Computed values

formula, system, functional, remark, result
Si–O bond cleavage in Si(OH)3-OGe(OH)3 (a cluster model of SiGe oxide) by H3PO4 in aqueous solution, "associative pathway, 3 additional explicit waters, etchant concentration 1 mol/L", r2SCAN-D4/SMD//B3LYP-D4, this method missed its lab check, "Gibbs free energy of the reactant complex relative to the separated reactants at 25 °C -2.0 kJ mol⁻¹; Gibbs free energy of the first transition state (Si-O bond formation) relative to the separated reactants at 25 °C 52.6 kJ mol⁻¹; ΔG of the adduct intermediate with respect to the separate reactants at 25 °C 35.2 kJ mol⁻¹; ΔG_TS2 (Si-O breaking + H transfer, T = 25 °C, relative to the free reactants) 46.0 kJ mol⁻¹; product-complex free energy at 25 °C, referenced to the free reactants 7.5 kJ mol⁻¹"
aqueous cleavage of the Si-O bond of SiF2-O in the ring SiF2O(SiH2O)2 (a cluster model of strained SiO2) by water, "model with 3 extra explicit waters, reacting associatively in pure water", ωB97M-V/SMD//B3LYP-D4, this method missed its lab check, Gibbs free energy of the reactant complex relative to the separated reactants at 25 °C 16.3 kJ mol⁻¹; Gibbs free energy of the first transition state (Si-O bond formation) relative to the separated reactants at 25 °C 35.7 kJ mol⁻¹; ΔG of the first intermediate (adduct) vs. separated reactants at 25 °C 30.5 kJ mol⁻¹; G(TS2) − G(separated reactants) for H transfer at 25 °C 32.6 kJ mol⁻¹; Gibbs free energy of the second intermediate (adduct) relative to the separated reactants at 25 °C 32.4 kJ mol⁻¹; ΔG(isolated reactants → TS3) at 25 °C with Si-O bond breaking and H transfer in TS3 36.3 kJ mol⁻¹
hydrolytic Si–C scission aided by NH3(aq) in the Si(OSiH3)3-CH3 cluster representing a low-k SiCOH dielectric, "associative pathway, 3 additional explicit waters, etchant concentration 1 mol/L", LC-ωPBE-D3(BJ)/SMD//B3LYP-D4, this method missed its lab check, "Gibbs free energy of the reactant complex relative to the separated reactants at 25 °C 32.1 kJ mol⁻¹; Gibbs energy of activation for TS1 measured from the separated reactants (Si-O formation and H transfer, 25 °C) 66.4 kJ mol⁻¹; ΔG of the adduct intermediate with respect to the separate reactants at 25 °C 58.5 kJ mol⁻¹; G(TS2) − ΣG(isolated reactants) for Si–C bond breaking with H transfer at 25 °C 175.6 kJ mol⁻¹; product-complex free energy at 25 °C, referenced to the free reactants -71.7 kJ mol⁻¹"
NH3-assisted hydrolysis of the Si–N bond in the silicon nitride cluster model Si(OH)3-NH2 in aqueous solution, "associative pathway, 3 additional explicit waters, etchant concentration 1 mol/L", ωB97M-V/C-PCM//B3LYP-D4, this method missed its lab check, "Gibbs free energy of the reactant complex relative to the separated reactants at 25 °C 32.2 kJ mol⁻¹; Gibbs energy of activation for TS1 measured from the separated reactants (Si-O formation and H transfer, 25 °C) 53.7 kJ mol⁻¹; ΔG of the first intermediate (adduct) vs. separated reactants at 25 °C 29.0 kJ mol⁻¹; Gibbs free energy of the second intermediate (adduct) relative to the separated reactants at 25 °C 0.9 kJ mol⁻¹; free energy of the third transition state (Si-N bond breaking) with respect to the isolated reactants at 25 °C 8.9 kJ mol⁻¹; product-complex free energy at 25 °C, referenced to the free reactants -38.5 kJ mol⁻¹"
Ge–O bond cleavage in Ge(OH)3-OGe(OH)3 (a cluster model of GeO2) by HF together with H3O⁺ in aqueous solution, "1 M pre-complexed etchant, +3 explicit H2O, associative route", PBE0-D3(BJ)/SMD//B3LYP-D4, this method missed its lab check, "Gibbs free energy of the reactant complex relative to the separated reactants at 25 °C 15.5 kJ mol⁻¹; Gibbs free energy of the first transition state (Ge-F bond formation) relative to the separated reactants at 25 °C 32.6 kJ mol⁻¹; ΔG of the first intermediate (adduct) vs. separated reactants at 25 °C 18.3 kJ mol⁻¹; Gibbs free energy of the second intermediate (adduct) relative to the separated reactants at 25 °C 11.3 kJ mol⁻¹; free energy of the third transition state (Ge-O bond breaking) with respect to the isolated reactants at 25 °C 23.8 kJ mol⁻¹; product-complex free energy at 25 °C, referenced to the free reactants 15.9 kJ mol⁻¹"
aqueous Si-O scission with H3PO4 as the etching species (Si(OSiH3)2Cl-OSiH3 cluster for SiO2), "associative pathway, 3 additional explicit waters, etchant concentration 1 mol/L", LC-ωPBE-D3(BJ)/SMD//B3LYP-D4, this method missed its lab check, "Gibbs free energy of the reactant complex relative to the separated reactants at 25 °C 33.0 kJ mol⁻¹; Gibbs free energy of the first transition state (Si-O bond formation) relative to the separated reactants at 25 °C 54.6 kJ mol⁻¹; ΔG of the adduct intermediate with respect to the separate reactants at 25 °C 45.7 kJ mol⁻¹; ΔG_TS2 (Si-O breaking + H transfer, T = 25 °C, relative to the free reactants) 72.9 kJ mol⁻¹; product-complex free energy at 25 °C, referenced to the free reactants 44.1 kJ mol⁻¹"
aqueous cleavage of the Si-O bond of Si(CH3)2(OSi(CH3)3)-OSi(CH3)3 by acid hydrolysis with H3O⁺, "3 extra explicit H2O, [etchant] = 1 M, direct route, no adduct", PBE0-D3(BJ)/SMD//B3LYP-D4, "this method missed its lab check; probably too high, as the hydronium must stay beside the bond", "Gibbs free energy of the reactant complex relative to the separated reactants at 25 °C 19.5 kJ mol⁻¹; product-complex free energy at 25 °C, referenced to the free reactants 30.9 kJ mol⁻¹"
Si–Si bond scission in SiH3-SiH3 (Si cluster model) by aqueous H2F3⁻, "associative pathway, 3 additional explicit waters, etchant concentration 1 mol/L", LC-ωPBE-D3(BJ)/SMD//B3LYP-D4, this method missed its lab check, "Gibbs free energy of the reactant complex relative to the separated reactants at 25 °C 27.9 kJ mol⁻¹; Gibbs free energy of the first transition state (Si-F bond formation and 2 H transfers) relative to the separated reactants at 25 °C 80.2 kJ mol⁻¹; ΔG of the adduct intermediate with respect to the separate reactants at 25 °C 71.4 kJ mol⁻¹; G(TS2) − G(separated reactants) for Si–Si breaking with 2 H transfers at 25 °C 107.3 kJ mol⁻¹; product-complex free energy at 25 °C, referenced to the free reactants -55.9 kJ mol⁻¹"
the aqueous cleavage of the Zr-N bond of Zr(OH)3-NH2 (a cluster model of the oxidised surface of a nitride of Zr) by acid hydrolysis with H3O⁺, "3 further explicit waters, etchant at 1 mol/L, hydrolysis", LC-ωPBE-D3(BJ)/SMD//B3LYP-D4, this method missed its lab check; includes the metal's uptake of water; the metal may hold too few waters, "Gibbs free energy of the reactant complex relative to the separated reactants at 25 °C -122.4 kJ mol⁻¹; Gibbs free energy of activation for Zr–N bond cleavage at 25 °C relative to the separated reactants -67.9 kJ mol⁻¹; product-complex free energy at 25 °C, referenced to the free reactants -110.9 kJ mol⁻¹"
the aqueous cleavage of the Si-O bond of Si(OH)2F-OSi(OH)3 (a cluster model of SiO2) by H3PO4, "3 further explicit waters, etchant at 1 mol/L, associative path", LC-ωPBE-D3(BJ)/SMD//B3LYP-D4, this method missed its lab check, Gibbs free energy of the reactant complex relative to the separated reactants at 25 °C 14.4 kJ mol⁻¹; Gibbs free energy of the first transition state (Si-O bond formation) relative to the separated reactants at 25 °C 36.0 kJ mol⁻¹; ΔG of the first intermediate (adduct) vs. separated reactants at 25 °C 25.7 kJ mol⁻¹; G(TS2) − G(separated reactants) for H transfer at 25 °C 50.0 kJ mol⁻¹; Gibbs free energy of the second intermediate (adduct) relative to the separated reactants at 25 °C 47.8 kJ mol⁻¹; free energy of the third transition state (Si-O bond breaking) with respect to the isolated reactants at 25 °C 55.7 kJ mol⁻¹
HF2⁻ attack in water that opens the Si(OH)2O(SiH2O)2 ring (a cluster mimicking strained SiO2) at the Si–O bond of Si(OH)2-O, "associative pathway, 3 additional explicit waters, etchant concentration 1 mol/L", ωB97M-V/C-PCM//B3LYP-D4, this method missed its lab check, "Gibbs free energy of the reactant complex relative to the separated reactants at 25 °C 14.0 kJ mol⁻¹; Gibbs free energy of the first transition state (Si-F bond formation) relative to the separated reactants at 25 °C 40.8 kJ mol⁻¹; ΔG of the adduct intermediate with respect to the separate reactants at 25 °C 31.4 kJ mol⁻¹; ΔG_TS2 (Si-O breaking + H transfer, T = 25 °C, relative to the free reactants) 36.0 kJ mol⁻¹; product-complex free energy at 25 °C, referenced to the free reactants -6.3 kJ mol⁻¹"
reaction of Si(NHSiH3)3-NH2 (SiN cluster model) with liquid water to break the Si-N bond, "model with 3 extra explicit waters, reacting associatively in pure water", LC-ωPBE-D3(BJ)/SMD//B3LYP-D4, this method missed its lab check, "Gibbs free energy of the reactant complex relative to the separated reactants at 25 °C 19.1 kJ mol⁻¹; Gibbs free energy of the first transition state (Si-O bond formation) relative to the separated reactants at 25 °C 85.3 kJ mol⁻¹; ΔG of the adduct intermediate with respect to the separate reactants at 25 °C 5.1 kJ mol⁻¹; product-complex free energy at 25 °C, referenced to the free reactants -35.0 kJ mol⁻¹"
Sn-O hydrolysis step in acidic wet etching of SnO2 (modeled by the Sn(OH)3-OSn(OH)3 cluster) with aqueous H3O⁺, "no further explicit waters, etchant at 1 mol/L, hydrolysis", LC-ωPBE-D3(BJ)/SMD//B3LYP-D4, "this method missed its lab check; includes the metal's uptake of water; the metal may hold too few waters; with so few waters the separated reactants lie too high, so the etchant seems too reactive; forms with a further bridge, which can be much lower, were left out", "Gibbs free energy of the reactant complex relative to the separated reactants at 25 °C -61.4 kJ mol⁻¹; Gibbs energy of the transition state relative to the separated reactants (Sn-O breaks and H transfer, 25 °C) -10.4 kJ/mol; product-complex free energy at 25 °C, referenced to the free reactants -17.7 kJ mol⁻¹"
Si-N bond-breaking reaction in wet etching of silicon nitride by aqueous H3PO4 plus H3O⁺ (cluster model SiF3-NHSiH3), "1 M pre-complexed etchant, +3 explicit H2O, associative route", r2SCAN-D4/SMD//B3LYP-D4, this method missed its lab check, Gibbs free energy of the reactant complex relative to the separated reactants at 25 °C 26.6 kJ mol⁻¹; ΔG of the first intermediate (adduct) vs. separated reactants at 25 °C 14.8 kJ mol⁻¹; G(TS2) − G(separated reactants) for H transfer at 25 °C 23.0 kJ mol⁻¹; Gibbs free energy of the second intermediate (adduct) relative to the separated reactants at 25 °C -17.2 kJ mol⁻¹; G(TS3) − ΣG(isolated reactants) for Si–O bond making with H transfer at 25 °C -4.7 kJ mol⁻¹; Gibbs free energy of the third intermediate (adduct) relative to the separated reactants at 25 °C -40.1 kJ mol⁻¹
Si–N bond cleavage by F⁻ in the silicon nitride cluster model Si(NH2)(OH)2-NH2 in aqueous solution, "associative pathway, 3 additional explicit waters, etchant concentration 1 mol/L", ωB97M-V/SMD//B3LYP-D4, this method missed its lab check, Gibbs free energy of the reactant complex relative to the separated reactants at 25 °C 21.1 kJ mol⁻¹; Gibbs free energy of the first transition state (Si-F bond formation) relative to the separated reactants at 25 °C 58.7 kJ mol⁻¹; ΔG of the first intermediate (adduct) vs. separated reactants at 25 °C 36.6 kJ mol⁻¹; G(TS2) − G(separated reactants) for H transfer at 25 °C 48.7 kJ mol⁻¹; Gibbs free energy of the second intermediate (adduct) relative to the separated reactants at 25 °C 32.6 kJ mol⁻¹; Gibbs free energy of the third intermediate (adduct) relative to the separated reactants at 25 °C 26.9 kJ mol⁻¹
aqueous oxidation of the Si-As bond of Si(OH)3-AsH2 (a cluster model of arsenic-doped silicon) by H2O2, "stepwise oxidative pathway, 1 M etchant, 3 added explicit waters", r2SCAN-D4/SMD//B3LYP-D4, this method missed its lab check, "Gibbs free energy of the reactant complex relative to the separated reactants at 25 °C 12.1 kJ mol⁻¹; ΔG of the first intermediate (adduct) vs. separated reactants at 25 °C 56.5 kJ mol⁻¹; Gibbs free energy of the second intermediate (adduct) relative to the separated reactants at 25 °C 48.9 kJ mol⁻¹; Gibbs energy of the third transition state relative to the separated reactants (As-O forms, Si-As breaks, O-O breaks and H transfer, 25 °C) 53.1 kJ/mol; product-complex free energy at 25 °C, referenced to the free reactants -380.2 kJ mol⁻¹"
HOCl oxidation of the Ge–Ge linkage of Ge(GeH3)(OH)2-GeH3 (a molecular model of germanium) in water, "stepwise oxidative pathway, 1 M etchant, 3 added explicit waters", ωB97M-V/C-PCM//B3LYP-D4, this method missed its lab check, "Gibbs free energy of the reactant complex relative to the separated reactants at 25 °C 14.2 kJ mol⁻¹; Gibbs free energy of the first transition state (Ge-O bond formation and 3 H transfers) relative to the separated reactants at 25 °C 76.2 kJ mol⁻¹; ΔG of the adduct intermediate with respect to the separate reactants at 25 °C 22.6 kJ mol⁻¹; Gibbs energy of the second transition state relative to the separated reactants (Ge-O forms, Ge-Ge breaks and O-Cl breaks, 25 °C) 106.2 kJ/mol; product-complex free energy at 25 °C, referenced to the free reactants -288.7 kJ mol⁻¹"
the aqueous cleavage of the Si-O bond of SiF2-O in the ring SiF2O(SiH2O)2 (a cluster model of strained SiO2) by OH⁻, "3 further explicit waters, etchant at 1 mol/L, associative path", LC-ωPBE-D3(BJ)/SMD//B3LYP-D4, this method missed its lab check, "Gibbs free energy of the reactant complex relative to the separated reactants at 25 °C 32.1 kJ mol⁻¹; Gibbs energy of activation for TS1 measured from the separated reactants (Si-O formation and H transfer, 25 °C) 32.4 kJ mol⁻¹; ΔG of the adduct intermediate with respect to the separate reactants at 25 °C -53.4 kJ mol⁻¹; relative free energy of TS2 at 25 °C (Si-O cleavage, separated reactants taken as zero) -11.3 kJ mol⁻¹; product-complex free energy at 25 °C, referenced to the free reactants -67.9 kJ mol⁻¹"
splitting of the silicon–hydrogen bond of Si(GeH3)(SiH3)(OH)–H (a cluster mimicking SiGe) by HF dissolved in water, "associative pathway, 3 additional explicit waters, etchant concentration 1 mol/L", PBE0-D3(BJ)/SMD//B3LYP-D4, this method missed its lab check, "Gibbs free energy of the reactant complex relative to the separated reactants at 25 °C 17.4 kJ mol⁻¹; Gibbs free energy of the first transition state (Si-F bond formation and 2 H transfers) relative to the separated reactants at 25 °C 60.5 kJ mol⁻¹; ΔG of the adduct intermediate with respect to the separate reactants at 25 °C 49.3 kJ mol⁻¹; G_rel of the second TS (Si–H bond rupture with H transfer, 25 °C, zero at the isolated reactants) 61.7 kJ mol⁻¹; product-complex free energy at 25 °C, referenced to the free reactants -60.5 kJ mol⁻¹"
"solution-phase oxidation by HO2⁻ of the Ge–Si linkage in GeH(GeH3)2–SiH3 (a cluster mimicking SiGe, with water as solvent)", "stepwise oxidative pathway, 1 M etchant, 3 added explicit waters", r2SCAN-D4/SMD//B3LYP-D4, this method missed its lab check, "Gibbs free energy of the reactant complex relative to the separated reactants at 25 °C 17.1 kJ mol⁻¹; Gibbs free energy of the first transition state (Si-O bond formation) relative to the separated reactants at 25 °C 31.5 kJ mol⁻¹; ΔG for forming the first intermediate from the separated reactants at 25 °C, prior to bond cleavage 17.2 kJ mol⁻¹; ΔG(INT2) vs. separated reactants (bond broken, site left vacant, 25 °C) 12.7 kJ mol⁻¹; Gibbs energy of the third transition state relative to the separated reactants (Ge-O forms and O-O breaks, 25 °C) 23.7 kJ/mol; product-complex free energy at 25 °C, referenced to the free reactants -406.8 kJ mol⁻¹"
Si–Si bond rupture in aqueous medium with HF as the etching species (silicon represented by the cluster Si(SiH3)2(OH)–SiH3), "1 further explicit water, etchant at 1 mol/L, associative path", ωB97M-V/C-PCM//B3LYP-D4, this method missed its lab check, "Gibbs free energy of the reactant complex relative to the separated reactants at 25 °C 17.7 kJ mol⁻¹; Gibbs energy of activation for TS1 measured from the separated reactants (Si-F formation and H transfer, 25 °C) 101.2 kJ mol⁻¹; ΔG of the first intermediate (adduct) vs. separated reactants at 25 °C 66.8 kJ mol⁻¹; G_rel of intermediate 2 after bond scission and attachment of a new group to the center (25 °C, reference: separated reactants) 141.9 kJ mol⁻¹; Gibbs energy ΔG of transition state 3 (hydrogen transfer step) with respect to infinitely separated reactants at 25 °C 162.6 kJ mol⁻¹; product-complex free energy at 25 °C, referenced to the free reactants -88.6 kJ mol⁻¹"
H3PO4-mediated Si–O bond hydrolysis in Si(OSiH3)(OH)2–OSiH3 (SiO2 cluster model) in water, "associative pathway, 3 additional explicit waters, etchant concentration 1 mol/L", ωB97M-V/SMD//B3LYP-D4, this method missed its lab check, "Gibbs free energy of the reactant complex relative to the separated reactants at 25 °C 23.0 kJ mol⁻¹; Gibbs energy of activation for TS1 measured from the separated reactants (Si-O formation and H transfer, 25 °C) 68.3 kJ mol⁻¹; ΔG of the first intermediate (adduct) vs. separated reactants at 25 °C 57.1 kJ mol⁻¹; Gibbs free energy of the second intermediate (adduct) relative to the separated reactants at 25 °C 87.7 kJ mol⁻¹; product-complex free energy at 25 °C, referenced to the free reactants 35.2 kJ mol⁻¹"
the aqueous cleavage of the Si-O bond of Si(OCH3)2(CH2CH2CH3)-OCH3 by OH⁻, "3 further explicit waters, etchant at 1 mol/L, associative path", PBE0-D3(BJ)/SMD//B3LYP-D4, this method missed its lab check, "Gibbs free energy of the reactant complex relative to the separated reactants at 25 °C 36.6 kJ mol⁻¹; Gibbs free energy of the first transition state (Si-O bond formation) relative to the separated reactants at 25 °C 86.7 kJ mol⁻¹; ΔG of the adduct intermediate with respect to the separate reactants at 25 °C 42.4 kJ mol⁻¹; ΔG_TS2 (Si-O breaking + H transfer, T = 25 °C, relative to the free reactants) 63.3 kJ mol⁻¹; product-complex free energy at 25 °C, referenced to the free reactants -3.5 kJ mol⁻¹"
aqueous cleavage of the Si-O bond of SiH(SiH3)2-OH (a cluster model of silicon) by HF2⁻, "associative pathway, 3 additional explicit waters, etchant concentration 1 mol/L", r2SCAN-D4/SMD//B3LYP-D4, this method missed its lab check, "Gibbs free energy of the reactant complex relative to the separated reactants at 25 °C 14.6 kJ mol⁻¹; Gibbs free energy of the first transition state (Si-F bond formation and 2 H transfers) relative to the separated reactants at 25 °C 44.3 kJ mol⁻¹; ΔG of the adduct intermediate with respect to the separate reactants at 25 °C 35.0 kJ mol⁻¹; Gibbs free energy ΔG at 25 °C of the second transition state, involving cleavage of the Si–O bond and 2 hydrogen transfers, referenced to infinitely separated reactants 41.2 kJ mol⁻¹; product-complex free energy at 25 °C, referenced to the free reactants 5.3 kJ mol⁻¹"